DFT results

[HSE06 ΔSCF on r2SCAN+rVV10 geometries] α-cristobalite SiO2(101) with 4.9 Q³ silanols/nm², In atom (in C6H20InN3; bonded to 3 N, and to 2 O of the surface) of reacted In(NMe2)3 (turned into C6H20InN3 (with H2 from the slab, on O)), coverage 0.61 × 10¹⁴ cm⁻² (remark: its lab check passed, but had no case like this; its calibration, in a metal, may not carry over; other products may be lower): core-level In 3d5/2 binding energy (from the vacuum level of the adsorbate-free surface, calibrated to one measured line) = 450.78 eV